HfSnSi<sub>2</sub>O<sub>8</sub> (C2/m, No. 12) / LDA / volume 9.8 Å³/atom
PtGeSi (P-62m, No. 189) / PET-OMat-S (machine-learned potential) / volume 17.0 Å³/atom
AlZnMgCa (F-43m, No. 216), at 3 GPa / r²SCAN / lattice constant a 6.828 Å / density 3.270 g/cm³ / mean distance to the nearest neighbour 2.957 Å / shortest distance from Zn to its first shell of neighbours 2.957 Å / longest distance from Zn to its first shell of neighbours 2.957 Å / change in volume -5.628 %
copper(I) dicyanamide (Cmcm, No. 63) / TASK / mean electron effective mass 0.41 m_e
Sn<sub>3</sub>S<sub>5</sub>Se (P31m, No. 157), -0.75% biaxial strain in the (0001) plane / rVV10 / energy relative to the unstrained cell 1.081 meV/atom / mean in-plane stress, positive in tension -0.970 GPa
MgPb4Te2S2Se (C2/m) / LC-ωPBE+SOC (remark: doubtful: the cell and its end members may not have kept one structure) / energy of mixing from MgPb4S4Se and MgPb4Te4Se in the C2/m structure 35.95 meV/atom
ordered Si<sub>0.5</sub>Ge<sub>0.5</sub>O<sub>2</sub> (Pnc2, No. 30) / r²SCAN / lowest optical phonon at the zone centre (negative if imaginary) 242.4 cm⁻¹ / mean lattice thermal conductivity at 300 K 28.29 W/(m K) / mean lattice thermal conductivity at 300 K with a single isotope of each element 29.33 W/(m K)
ZnBeTe<sub>2</sub> (P3m1, No. 156) / M05 / computed band gap 3.35 eV